First-principles data

the reaction hfac* → CF3C(O)CC(CF3)O* + H* on Al/Cu-terminated η2-CuAl(001) (axes b < c < a), hfac: hexafluoroacetylacetonate; RPBE//rev-vdW-DF2 (remark: not checked against measurements); Δ<sub>r</sub>E for separately adsorbed species 0.55 eV
Al<sub>3</sub>Ni<sub>2</sub> [P-3m1], freestanding [2-1-10]-oriented nanowire, 1.15 nm in diameter,, modeled as a periodic Al<sub>19</sub>Ni<sub>12</sub> cell of 31 atoms; r2SCAN (remark: not checked against measurements); per-atom excess energy E<sub>exc</sub> vs. bulk (0 K, extra atoms vs. Al metal) 0.635 eV per atom; excess energy per unit nominal surface area at 0 K with metallic aluminum as the reference for surplus atoms 2.18 J m-2
zinc-blende ZnS, substitutional chromium on the zinc site; HSE06 (remark: less sure for a partly filled d or f shell; the host's gap may be too narrow; this method missed its lab check); (+/0) charge transition level above the VBM 0.89 eV; donor ionization energy (+/0) 2.49 eV; acceptor ionization energy (0/-) 2.68 eV; (0/-) charge transition level below the CBM 0.70 eV [experimental value: ZnS (phase not stated): defect level above the valence band = 1 eV (for Cr, single donor (0/+)), defect level above the valence band = 2.78 eV (for Cr, single acceptor (0/-), optical value)]
beta-Si<sub>3</sub>N<sub>4</sub>, substitutional vanadium on the silicon site, +1 charge state, 1 × 10²⁰ defects per cm³, excluding phonon scattering by free carriers; PBEsol (partly with r²SCAN force constants) + T-matrix and Boltzmann transport (remark: the same calculation in r2SCAN missed its lab check on dopants that give free carriers; the defect's scattering is probably a little low; this method makes the pure crystal's conductivity far too high); average inverse phonon lifetime due to defects at 2 THz 0.62 ns⁻¹; average inverse phonon lifetime due to defects at 3 THz 5.5 ns⁻¹; average inverse phonon lifetime due to defects at 4 THz 12 ns⁻¹; average inverse phonon lifetime due to defects at 6 THz 98 ns⁻¹; average inverse phonon lifetime due to defects at 8 THz 85 ns⁻¹; average inverse phonon lifetime due to defects at 12 THz 69 ns⁻¹
amorphous indium gallium zinc oxide with an atomic ratio of In:Ga:Zn = 3:1:1, O atom (of those within 4 Å) whose 1s level changes most at an O vacancy holding one H (charge -1; with two electrons trapped on metals); HSE06 ΔSCF on r²SCAN geometries (remark: not checked against measurements; a learned potential made the glass; without the cell's charged background, about 0.2 eV higher per unit of positive charge; most sites may ionize in a larger cell; some sites aren't minima in HSE06; some sites include a lasting rearrangement of the glass; most sites are probably less stable than at charge +1); O 1s core-level shift (CLS) from the mean O 1s binding energy of the defect-free film, averaged over the 3 sites with 3 In and 1 Ga nearest neighbours 0.23 eV; O 1s core-level shift (CLS) from the mean O 1s binding energy of the defect-free film, averaged over the 5 sites with 3 In and 1 Zn nearest neighbours -0.42 eV; average O 1s chemical shift for oxygen bonded to 4 In (3 sites, relative to the mean oxygen binding energy in the defect-free film) -0.66 eV
intermediate in the aqueous cleavage of the Si-N bond of Si(OH)2F-NHSiH3 (a cluster model of silicon nitride) by HF with HCl, 3 further explicit waters, etchant at 1 mol/L, its parts already together, associative path; at this point: adduct; B3LYP-D4/C-PCM; Si–N distance to the leaving group 1.949 angstrom
h-BN [P6<sub>3</sub>/mmc], complex formed by antisite boron on the nitrogen sublattice and substitutional silicon on the boron site, expt. lattice, Q = 0, spin state S = 1/2, point symmetry ≈ Cs; r²SCAN on HSE06 geometries; total spin population on the B atoms 0.65 electrons; total spin population on the N atoms 0.24 electrons; total spin population on the Si atoms 0.11 electrons
Ru(10-10) with 4.4 F per nm² on its terrace, etch step *RuO + *F → RuOF(g) (the Ru is an adatom, and takes F from the terrace), 0.92 nm² cell; r²SCAN+rVV10 (remark: its electronic state is in doubt; r2SCAN+rVV10's magnetism here may be an artefact; the saddle may be that of another motion); net Bader charge on the reacting F atom at the saddle point -0.61 e
individual molybdenum atom adsorbed on the (111) surface of silver under an equibiaxial compressive strain of 1.5%; r²SCAN+rVV10 (remark: this method missed its lab check on metal adatoms); adsorption energy referenced to the isolated gas-phase atom (negative if bound) -1.891 eV
SiH<sub>3</sub>SiHSiH<sub>3</sub>* on acac-precovered CoSi(100) (mixed Co–Si termination, 2.6 acac ligands/nm²), 1.56 nm² cell, acac: acetylacetonate; rev-vdW-DF2; minimum adsorbate–surface Si–Co distance 2.28 angstrom; minimum adsorbate–surface H–Co distance 1.53 angstrom; nearest-neighbor distance from adsorbate Si to surface Si 2.68 angstrom; d<sub>max</sub>(Si-H) within the adsorbate 1.74 angstrom; longest Si–Si bond in the adsorbed species 2.41 angstrom
TS of the protolysis TiF<sub>2</sub>I<sub>2</sub>(g) + HF(g) → TiF<sub>3</sub>I(g) + HI(g), singlet pathway; ωB97X-D3(BJ); length of the forming H–I bond 1.81 angstrom; Mayer bond order of the incipient H···I bond 0.58
oxidation of the Si-Sn bond in the SiGeSn cluster model SiH<sub>3</sub>-SnH<sub>3</sub> by aqueous peracetic acid, 3 extra explicit H2O, [etchant] = 1 M, multistep oxidation pathway; ωB97M-V/C-PCM//B3LYP-D4 (remark: this method missed its lab check); Gibbs energy of activation at 25 °C taken as the largest increase from the reactants or any preceding minimum 110.4 kJ mol⁻¹; decadic logarithm of the Eyring–Polanyi rate per bond in s⁻¹ at 25 °C with etchant at 1 mol dm⁻³ -6.5
lone V ad-atom directly on RuAl(110), with no layer in between; rev-vdW-DF2 (remark: the same calculation in r2SCAN+rVV10 missed its lab check on metal adatoms; functionals disagree on its spin); adsorption energy referenced to the isolated gas-phase atom (negative if bound) -5.295 eV
the reaction Al(CH3)2Cl* → Al(CH3)Cl* + CH3* on Al/Ni-terminated NiAl(110) precovered with 22.4 Ni per nm², 0.94 nm² cell; harmonic transition-state theory on rev-vdW-DF2 (remark: this method missed its lab check on clean surfaces' barriers; the surface itself rearranges; the program warned about an electronic state; the layer rearranges into a higher form than its reference, and a lower one may exist; may be too fast, as any rise to the separated fragments isn't counted); base-10 logarithm of the forward reaction rate constant in s⁻¹ at 200 °C 11.7; base-10 logarithm of the forward reaction rate constant in s⁻¹ at 300 °C 11.9; base-10 logarithm of the forward reaction rate constant in s⁻¹ at 400 °C 12.0
H<sub>3</sub>PO<sub>4</sub> attack on a SiH(GeH<sub>3</sub>)<sub>2</sub>-OH cluster representing SiGe with Si–O bond rupture in aqueous medium, direct reaction in 1 M etchant without forming an adduct, 3 extra explicit solvent waters; ωB97M-V/SMD//B3LYP-D4 (remark: this method missed its lab check); E<sub>elec</sub>(RC) rel. to isolated reactants -45.8 kJ mol⁻¹; electronic energy of the transition state relative to the separated reactants (Si-O forms, Si-O breaks and H transfer) 0.2 kJ/mol; electronic energy of the product complex relative to the isolated reactants -58.8 kJ mol⁻¹
Au at the Σ11 (332)[1-10] symmetric tilt grain boundary in bcc Mo, substituting for Mo 1.9 Å from the boundary plane, one solute atom per 0.93 nm²; r2SCAN (remark: this method missed its lab check); segregation energy ΔE<sub>seg</sub> from a bulk Mo substitutional site (negative if bound) -1.10 eV
intermediate of the gas-phase protolysis Pt(MeCp)(CH3)2I + HI → Pt(MeCp)(CH3)I2 + CH4, spin multiplicity 1, reacting bonds limited to the existing Pt-C and the new H-C; ωB97M-V//ωB97X-D3(BJ) (remark: not checked against measurements); enthalpy at 298 K with respect to the infinitely separated reactants 86.1 kJ mol⁻¹
hydroxylated monoclinic HfO<sub>2</sub>(-111) with terminal and bridging OH densities of 2.3 and 2.3 nm⁻² respectively, band of the Ru-C stretch of CH bonded to two C and Ru (mixed with the antisymmetric Hf-O stretch of O bonded to three Hf and Ru; symmetric Hf-O stretch of O bonded to two Hf and Ru; one mode per cell) at the reacting site after the step O-H* + RuCp2 → O-Ru(C5H5)* + CpH, supercell cross-section 1.3 nm²; rev-vdW-DF2 (remark: not checked against measurements; the product may have lower forms; less sure, as it couples to atoms that were held); out-of-plane IR intensity per cell 0.1 km/mol
Ir [Fm-3m], cleavage along a (111) plane doped with Mo at Ir sites, Mo areal density 3.91 nm⁻², i.e. 1 per 4 in-plane primitive cells, uncharged cell, interlayer spacing 2.22 Å at the cut; PBEsol on rescaled r²SCAN geometries (remark: the same calculation in r2SCAN missed its lab check); change in relaxed cleavage energy per molybdenum atom (energy of segregation from the crystal to the cleaved surface, negative means embrittlement) 0.38 eV; relative change in relaxed work of separation with respect to the pure crystal 4.4 %
baddeleyite (ZrO<sub>2</sub>), substitutional gallium on the zirconium site, μ<sub>tot</sub>(q = +1) = 2 μB, μ<sub>tot</sub>(q = 0) = 1 μB, q = 0 in a metastable atomic configuration; r2SCAN (remark: the same atoms are lower as another defect; the host also self-traps holes; such energies were too low in their lab check); vertical absorption energy for exciting a valence band electron to the defect at charge +1 1.04 eV
CH at the Se site of a free-standing CdI2-type (1T) ZrSe<sub>2</sub> monolayer; rev-vdW-DF2; stable charge state at midgap Fermi level -1 e
added K atom in a-Cu<sub>50</sub>Ta<sub>50</sub>, largest-void insertion with ionic relaxation, mean of the per-site values; r2SCAN (remark: not checked against measurements; a learned potential made the glass); solution energy relative to bulk K 4.28 eV; dissolution energy at the saddle point of the lowest-barrier hop, relative to bulk K 5.72 eV
amorphous In-Ga-Zn oxide (In:Ga:Zn = 3:2:1), O atom (bonded to 3 In and 1 Ga at 1.86 to 2.60 Å), defect-free, quenched sample 8; LAK on r²SCAN geometries (remark: such values missed their lab check; a learned potential made the glass); nuclear quadrupole coupling constant C_Q of ¹⁷O -3.50 MHz
cubic Y<sub>2</sub>O<sub>3</sub> [Ia-3], substitutional cobalt on the yttrium site, Y sublattice position coordinated by 6 O atoms, mean separation 2.28 Å, total spin magnetization 6 μB (charge state +2), 5 μB (charge state +1), metastable state of the +1 defect; DD-r²SCAN (remark: the same atoms are lower as another defect; the spin is unsure; a lower electronic state was found; such values missed their lab check); Franck–Condon relaxation energy in charge state +2 after a vertical transition from charge state +1 1.22 eV; Huang–Rhys factor for lattice relaxation after the charge-state change +1 → +2, evaluated in charge state +2 32; effective phonon energy ħΩ in charge state +2, along the +2/+1 configuration coordinate 33 meV; Franck–Condon relaxation energy in charge state +1 after a vertical transition from charge state +2 1.34 eV; Huang–Rhys factor for lattice relaxation after the charge-state change +2 → +1, evaluated in charge state +1 33; effective phonon energy ħΩ in charge state +1, along the +2/+1 configuration coordinate 36 meV